First-principles data

r2SCAN gives La2Zn3Al (space group Imm2) a DOS at the Fermi level of 0.82 per eV per atom.

r2SCAN predicts that Y2Si3 (space group Cmcm) has a wavelength at the reflectance minimum of 390 nm and a reflectivity at the bottom of the spectral dip of 43 %.

r2SCAN predicts that Rb2ZnO2 (space group P21/c) has an electron band mass of 0.42 mₑ.

r2SCAN predicts that UCoTlS3 (space group Cmcm) has a local magnetic moment on Co of 1.91 μB and a local magnetic moment on U of -1.97 μB.

r2SCAN gives GaVTiN (space group P-3m1) a PDOS(EF) of titanium 3d orbitals per eV per atom of Ti of 0.59, a PDOS(EF) of vanadium 3d orbitals per eV per atom of V of 0.99, a PDOS(EF) of gallium 4s orbitals per eV per atom of Ga of 0.009, a PDOS(EF) of gallium 4p orbitals per eV per atom of Ga of 0.12 and a PDOS(EF) of nitrogen 2p orbitals per eV per atom of N of 0.053.

r2SCAN predicts that Zr6K2O13 (space group C2/m) has an average volume of potassium atoms by Bader partitioning of 20.9 Å^3, an average volume of zirconium atoms by Bader partitioning of 10.6 Å^3 and an average volume of oxygen atoms by Bader partitioning of 16.5 Å^3.

r2SCAN predicts that Zr5Hf (space group Cmmm) has a per-atom electron population of the occupied Hf(5d) states of 3.0, an occupied Hf 5d band center relative to the Fermi level of -1.45 eV, a per-atom electron population of the occupied Zr(4d) states of 3.1 and an occupied Zr 4d band center relative to the Fermi level of -1.41 eV.

r²SCAN+rVV10 predicts that CaLi2GeCl6 (space group C2/c) has an E_form of -1.94 eV/atom.

r2SCAN predicts that CuPdHfSc (space group F-43m) has an electronic density of states N(EF) with SO coupling of 0.67 per eV per atom.

r²SCAN+rVV10 predicts that C16H28CuN2O10S4 (space group P-1) has a total magnetic moment per atom of 0.02 Bohr magnetons per atom.

r²SCAN+rVV10 gives the 121Sb Mössbauer spectrum of MnKSbI6 (space group P312) a Sb Mössbauer isomer shift with respect to InSb of -8.53 mm/s, an e²qQ for Sb of 0.13 mm/s, an electric field gradient Vzz at Sb of -0.31 ×10²¹ V/m² and a quadrupole asymmetry parameter for antimony of 0.06.

r2SCAN gives Mo6Ta5Hf (space group Immm) a per-atom electron population of the occupied Hf(5d) states of 3.0, an occupied Hf 5d band center relative to the Fermi level of -1.83 eV, a per-atom electron population of the occupied Ta(5d) states of 3.9, an occupied Ta 5d band center relative to the Fermi level of -1.99 eV, a per-atom electron population of the occupied Mo(4d) states of 5.3 and an occupied Mo 4d band center relative to the Fermi level of -1.88 eV.

r²SCAN+rVV10 gives C8H5F3OS (space group P2_1/c) an E_form of -0.47 eV/atom.

r2SCAN predicts that LuSc(BO3)2 (space group R-3) has an electric field gradient Vzz at Lu of -10.9 ×10²¹ V/m², a quadrupole asymmetry parameter for lutetium of 0.00, a modulus of the lutetium nuclear quadrupole coupling e²Qq/h of 919 MHz, a highest pure quadrupole resonance frequency of lutetium of 197 MHz, an electric field gradient Vzz at Sc of -1.71 ×10²¹ V/m² and a quadrupole asymmetry parameter for scandium of 0.00.

r²SCAN + SOC predicts that Ba2P7Br (space group P2_1/m) has a SOC-corrected r2SCAN band gap of 1.73 eV.

r²SCAN+rVV10 predicts that AlIrSr2 (space group R3m) (remark: metallic, and in good metals electrons carry most of the heat) has a bulk-to-shear modulus ratio of 3.13, a vl of 2.97 km s⁻¹, a S-wave velocity VS of 1.41 km s⁻¹, a Debye velocity of 1.58 km s⁻¹, a Debye temperature (ΘD) of 147 K and a glass limit of κ_lat of 0.32 W/m·K.

r²SCAN+rVV10 shifted to the HSE06 gap predicts that MgNaK2Br5 (space group Cmc2_1) has a direct absorption edge (α = 1 μm⁻¹) of 5.16 eV, a computed blueshift of the absorption onset from the bandgap of 0.06 eV, a direct absorption edge (α = 10 μm⁻¹) of 6.31 eV, an absorption coefficient at 589 nm from direct transitions of 0.00 per μm and an ideal solar conversion efficiency of a 0.5 micron thick PV cell without phonon-assisted absorption of 0.0 %.

r²SCAN+rVV10 predicts that C14H8N6O4Pb (space group P2_12_12) has a computed band-gap energy of 2.17 eV.

r2SCAN gives Ga2Ni4ZrY (space group P-6m2) a per-atom electron population of the occupied Ga(4s) states of 1.2, an occupied Ga 4s band center relative to the Fermi level of -7.24 eV, a per-atom electron population of the occupied Ga(4p) states of 2.6 and an occupied Ga 4p band center relative to the Fermi level of -3.09 eV.

r2SCAN predicts that BaPt2Al3 (space group C2/m) has an average volume of barium atoms by Bader partitioning of 26.5 Å^3, an average volume of platinum atoms by Bader partitioning of 36.5 Å^3 and an average volume of aluminum atoms by Bader partitioning of 9.3 Å^3.

r2SCAN predicts that K2Tl2PtO6 (space group C2/m) has a hole mass along the b-axis of 1.4 mₑ, a valence-band hole effective mass at an angle of 4° to a of 3.2 mₑ and a mh* (4° from c*) of 12 mₑ.

r2SCAN predicts that FeCo5Pt6 (space group Immm) has a calculated density of 15.6 g/cc.

HSE06 gives Bi2RhCoZr2 (space group Pm) a computed band-gap energy of 1.04 eV.

r²SCAN+rVV10 predicts that C18H14BrNO2S (space group P-1) has a per-atom electron population of the occupied C(2p) states of 2.8, a centre of gravity of the occupied C 2p states with respect to the top of the valence band of -4.61 eV, a per-atom electron population of the occupied H(1s) states of 0.7, a centre of gravity of the occupied H 1s states with respect to the top of the valence band of -5.29 eV, a per-atom electron population of the occupied O(2p) states of 4.5 and a centre of gravity of the occupied O 2p states with respect to the top of the valence band of -3.88 eV.